Calculated properties

Calculations on GaAl$_3$P$_3$As (space group R3m, rhombohedral) (ε_[0001] = +1%, uniaxial) with DFT-LDA yield a reciprocal of the direction-averaged inverse hole effective mass of 0.284 m_e. Calculations on ZrSiN2O (space group Cc) (on the lattice of GeSiN2O) with DFT (PBEsol) yield a reciprocal of the direction-averaged inverse hole effective mass of 1.154 m_e.